ωB97M-V/SMD//B3LYP-D4 gives the aqueous cleavage of the Ge-Si bond of Ge(SiH3)2(OH)-SiH3 (a cluster model of SiGe) by acid hydrolysis with H3O⁺ (3 further explicit waters, etchant at 1 mol/L, direct path with no adduct) (remark: this method missed its lab check; probably too high, as the hydronium must stay beside the bond) a relative electronic energy of the pre-reactive complex (separated reactants set to zero) of -44.5 kJ mol⁻¹, a TS ΔEel vs. isolated reactants (Ge-O forming, Ge-Si breaking, H transfer) of 132.0 kJ mol⁻¹ and an electronic energy of the product complex relative to the isolated reactants of -45.2 kJ mol⁻¹. ωB97M-V/SMD//B3LYP-D4 predicts that Si-Si bond breaking in Si(OH)₂-Si by H2O with H₃PO₄ assistance, edge site, ten-atom Si cage with H termination, (100)-face cluster model, aqueous (3 additional explicit water molecules, 1 M etchant, associative mechanism) (remark: this method missed its lab check) has a relative electronic energy of the pre-reactive complex (separated reactants set to zero) of -44.3 kJ mol⁻¹, an electronic energy ΔE of the first TS (formation of the silicon-oxygen bond) with the isolated reactants as zero of -2.1 kJ mol⁻¹, a first-intermediate (adduct) electronic energy relative to the free reactants of -5.8 kJ mol⁻¹, a relative electronic energy of TS2 (Si-Si breaking and H transfer) vs. separated reactants of 24.7 kJ mol⁻¹, an electronic energy of IM2 (bond cleaved, new group attached to the centre) with respect to the isolated reactants of 11.0 kJ mol⁻¹ and an electronic energy of the third saddle point (H transfer) relative to the separated-reactant limit of 18.2 kJ mol⁻¹. ωB97M-V/SMD//B3LYP-D4 predicts that HCl attack on a Sn(OH)-OSnOH cluster representing SnO with Sn–O bond rupture in aqueous medium (with 3 extra waters treated explicitly, 1 mol L⁻¹ preassembled etchant, metal first coordinates the incoming group) (remark: this method missed its lab check; includes the metal's uptake of water; the metal may hold too few waters; forms with a further bridge, which can be much lower, were left out) has a relative electronic energy of the pre-reactive complex (separated reactants set to zero) of -182.8 kJ mol⁻¹, an electronic energy of the first transition state relative to the separated reactants (Sn-Cl forms, Sn-O breaks and H transfer) of -162.0 kJ/mol, an electronic energy of the intermediate (bond intact, new non-water ligand on the metal) relative to separated reactants of -190.2 kJ mol⁻¹ and an electronic energy of the product complex relative to the isolated reactants of -170.6 kJ mol⁻¹. ωB97M-V/SMD//B3LYP-D4 gives the aqueous-phase F⁻ plus NH₄⁺ step cleaving the Ge-Ge bond of GeH(OH)₂-GeH₃ (cluster representation of germanium) (1 M pre-complexed etchant, +3 explicit H2O, direct reaction, no adduct formed) (remark: this method missed its lab check) a relative electronic energy of the pre-reactive complex (separated reactants set to zero) of -50.0 kJ mol⁻¹, an electronic energy of the first transition state relative to the separated reactants (Ge-F forms and Ge-Ge breaks) of 51.4 kJ/mol, a ΔE_elec(separated reactants → IM, bond cleaved, new group on the centre) of 45.3 kJ mol⁻¹, a relative electronic energy of TS2 (H transfer, separated reactants as zero) of 72.8 kJ mol⁻¹ and an electronic energy of the product complex relative to the isolated reactants of -40.8 kJ mol⁻¹. ωB97M-V/SMD//B3LYP-D4 gives the aqueous oxidation of the Si-H bond of SiH(GeH₃)₂-H (a SiGe cluster model) by H₂O₂ with HCl (3 additional explicit water molecules, 1 M preassociated etchant, single-step oxidation) (remark: this method missed its lab check) a relative electronic energy of the pre-reactive complex (separated reactants set to zero) of -18.4 kJ mol⁻¹ and an electronic energy of the product complex relative to the isolated reactants of -459.7 kJ mol⁻¹. ωB97M-V/SMD//B3LYP-D4 gives the aqueous oxidation of the Si-H bond of Si(SiH3)2(OH)-H (a cluster model of silicon) by H2O2 with HCl (3 further explicit waters, etchant at 1 mol/L, its parts already together, multistep oxidation) (remark: this method missed its lab check) a relative electronic energy of the pre-reactive complex (separated reactants set to zero) of -41.6 kJ mol⁻¹, a ΔE_elec of TS1 (Si–O formation, H transfer) vs. separated reactants of -7.2 kJ mol⁻¹, a first-intermediate (adduct) electronic energy relative to the free reactants of -15.9 kJ mol⁻¹, a relative electronic energy of TS2 (H transfer, separated reactants as zero) of -0.8 kJ mol⁻¹, an electronic energy of the adduct intermediate IM2 with respect to the separated reactants of -12.5 kJ mol⁻¹ and an electronic energy of the third transition state relative to the separated reactants (H-O forms, Si-H breaks, O-O breaks and 3 H transfers) of 63.5 kJ/mol. ωB97M-V/SMD//B3LYP-D4 gives the aqueous cleavage of the Si-N bond of Si(NH2)2-NH in the ring Si(NH2)2NH(SiH2NH)3 (a cluster model of silicon nitride) by water (3 further explicit waters, in pure water, associative path) (remark: this method missed its lab check) a relative electronic energy of the pre-reactive complex (separated reactants set to zero) of -42.3 kJ mol⁻¹, an electronic energy ΔE of the first TS (formation of the silicon-oxygen bond) with the isolated reactants as zero of 30.0 kJ mol⁻¹, a first-intermediate (adduct) electronic energy relative to the free reactants of -72.1 kJ mol⁻¹, a relative electronic energy of TS2 (H transfer, separated reactants as zero) of -13.0 kJ mol⁻¹, an electronic energy of the adduct intermediate IM2 with respect to the separated reactants of -21.8 kJ mol⁻¹ and an electronic energy of the third saddle point (H transfer) relative to the separated-reactant limit of -14.1 kJ mol⁻¹. ωB97M-V/SMD//B3LYP-D4 gives H₃PO₄ attack on a SiF₃-OSi(OH)₃ cluster representing SiO₂ with Si–O bond rupture in aqueous medium (microsolvated with 1 extra H2O, 1 mol·L⁻¹ etchant, associative (via adduct)) (remark: this method missed its lab check) a relative electronic energy of the pre-reactive complex (separated reactants set to zero) of -55.7 kJ mol⁻¹, a first-intermediate (adduct) electronic energy relative to the free reactants of -62.7 kJ mol⁻¹, a ΔEel(TS2, Si–O formation) vs. separated reactants of -42.1 kJ mol⁻¹, an electronic energy of the adduct intermediate IM2 with respect to the separated reactants of -52.6 kJ mol⁻¹, an electronic energy of the third saddle point (H transfer) relative to the separated-reactant limit of -37.3 kJ mol⁻¹ and a relative electronic energy of intermediate 3 (adduct, separated reactants as zero) of -42.6 kJ mol⁻¹. ωB97M-V/SMD//B3LYP-D4 gives the gallium silicate model compound SiF₃-OGa(OH)₂(H₂O) undergoing Si–O cleavage by HF₂⁻ in aqueous medium (3 additional explicit water molecules, 1 M etchant, associative mechanism) (remark: this method missed its lab check; includes the metal's uptake of water; the metal may hold too few waters; forms with a further bridge, which can be much lower, were left out) a relative electronic energy of the pre-reactive complex (separated reactants set to zero) of -69.7 kJ mol⁻¹, a ΔE_elec of TS1 (Si–F formation, H transfer) vs. separated reactants of -72.1 kJ mol⁻¹, a first-intermediate (adduct) electronic energy relative to the free reactants of -109.0 kJ mol⁻¹, an Eel(TS2, 2 H transfers) − Eel(separated reactants) of -94.4 kJ mol⁻¹, an electronic energy of the adduct intermediate IM2 with respect to the separated reactants of -99.0 kJ mol⁻¹ and an electronic energy of the third TS with respect to the isolated reactants, Si-F bond forming coupled with H transfer of -91.1 kJ mol⁻¹. ωB97M-V/SMD//B3LYP-D4 predicts that the aqueous cleavage of the Si-O bond of Si(OH)3-OGe(OH)3 (a cluster model of SiGe's oxide) by HF with HCl (3 extra explicit H2O, [preassociated etchant] = 1 M, associative mechanism) (remark: this method missed its lab check) has a relative electronic energy of the pre-reactive complex (separated reactants set to zero) of -70.6 kJ mol⁻¹, an electronic energy ΔE of the first TS (formation of the silicon-fluorine bond) with the isolated reactants as zero of -34.9 kJ mol⁻¹, a first-intermediate (adduct) electronic energy relative to the free reactants of -65.5 kJ mol⁻¹, a relative electronic energy of TS2 (H transfer, separated reactants as zero) of -52.8 kJ mol⁻¹, an electronic energy of the adduct intermediate IM2 with respect to the separated reactants of -73.4 kJ mol⁻¹ and an electronic energy of the third saddle point (Si-O breaking) relative to the separated-reactant limit of -70.9 kJ mol⁻¹. ωB97M-V/SMD//B3LYP-D4 predicts that aqueous hydrolysis of the silicon–nitrogen bond by H2O in silicon nitride modeled as the SiF₃-NHSiH₃ cluster (in neat water with 4 additional explicit waters, associative route) (remark: this method missed its lab check) has a relative electronic energy of the pre-reactive complex (separated reactants set to zero) of -30.3 kJ mol⁻¹, a first-intermediate (adduct) electronic energy relative to the free reactants of -55.9 kJ mol⁻¹, a relative electronic energy of TS2 (H transfer, separated reactants as zero) of -51.8 kJ mol⁻¹, an electronic energy of the adduct intermediate IM2 with respect to the separated reactants of -62.4 kJ mol⁻¹, an electronic energy of the third saddle point (H transfer) relative to the separated-reactant limit of -46.1 kJ mol⁻¹ and a relative electronic energy of intermediate 3 (adduct, separated reactants as zero) of -79.9 kJ mol⁻¹. ωB97M-V/SMD//B3LYP-D4 gives the H₃PO₄-promoted aqueous-phase hydrolysis of the Si-N linkage in the SiF₃-NHSi(CH₃)₃ cluster representing SiCN (3 additional explicit water molecules, 1 M etchant, associative mechanism) (remark: this method missed its lab check) a relative electronic energy of the pre-reactive complex (separated reactants set to zero) of -34.8 kJ mol⁻¹, an electronic energy ΔE of the first TS (formation of the silicon-oxygen bond) with the isolated reactants as zero of -29.9 kJ mol⁻¹, a first-intermediate (adduct) electronic energy relative to the free reactants of -40.9 kJ mol⁻¹, a relative electronic energy of TS2 (H transfer, separated reactants as zero) of -43.8 kJ mol⁻¹, an electronic energy of the adduct intermediate IM2 with respect to the separated reactants of -91.0 kJ mol⁻¹ and a relative electronic energy of TS3 (Si–O bond forming, separated reactants = 0) of -75.3 kJ mol⁻¹.